First-principles data

We ran HSE06-D3(BJ)//r2SCAN+rVV10 on hydridodimethylaluminium adsorbed on amorphous SiO₂ surface with an OH density of 4.1 nm⁻² (1.45 nm² supercell) (remark: not checked against measurements; one patch of a glass that a learned potential made; the slab has a lower form) and found that its molecular adsorption energy (negative if bound) is -1.37 eV.
We ran optB88-vdW//r2SCAN+rVV10 on H2 adsorbed on TiN(111), with a full layer of O in the places of the next N, and H on one O in three, carrying the product of O-H* + RuCpEt(CO)2 → O-RuEt(CO)2* + CpH (0.93 nm² supercell) (remark: not checked against measurements; the precursor's own reaction is doubtful) and found that its molecular adsorption energy (negative if bound) is -0.14 eV.
We ran ωB97M-V//r2SCAN+rVV10 on H2 adsorbed on product state of O-H* + CoCp2 → O-Co(C₅H₅)* + CpH on a-HfO₂ at 6.7 OH nm⁻² (1.19 nm² supercell) (remark: not checked against measurements; one patch of a glass that a learned potential made; the precursor's own reaction is doubtful; the reference surface relaxed to a lower form) and found that its molecular adsorption energy (negative if bound) is -0.08 eV.
We ran r2SCAN+rVV10 on HfCl4 adsorbed on a full inhibitor layer of 1,3-diisopropylimidazol-2-ylidene (bound by IiPr → C9H15N2* + ½ H2; 1.9 per nm²) on clean ruthenium (0001) surface (1.57 nm² supercell) (remark: not checked against measurements) and found that its molecular adsorption energy (negative if bound) is -0.49 eV.
We ran r2SCAN+rVV10 on HfCl4 adsorbed on a full inhibitor layer of pyridine (bound by pyridine → C5H4N* + ½ H2; 4.7 per nm²) on clean tungsten (110) surface (1.48 nm² supercell) (remark: not checked against measurements; the inhibitors move aside, over an unknown barrier) and found that its molecular adsorption energy (negative if bound) is -1.07 eV.
When tricarbonyl(trimethylenemethane)ruthenium adsorbed on a full inhibitor layer of aniline (bound by aniline → C6H6N* + ½ H2; 3.9 per nm²), less one molecule per cell, on bare Cu(100) (1.01 nm² cell) is calculated with r2SCAN+rVV10 (remark: not checked against measurements), the molecular adsorption energy (negative if bound) is -0.66 eV.